{"formula": "4H-CSi", "case": "(101̄0) face, H-terminated 8.0 Å slab", "xc": "GGA-PBEsol", "distance between the film's outermost nuclei other than H [Å]": 7.079, "shortest distance between two atoms other than H [Å]": 1.875}
{"formula": "Se₂TaTe₂W", "sg": "P3m1", "xc": "PBE+D3(BJ)", "remark": "doubtful: the average over energy may be far from the value at the Fermi level itself, and can even change the other way", "density of states within about 0.4 eV of the Fermi level [states/eV per atom]": 0.438}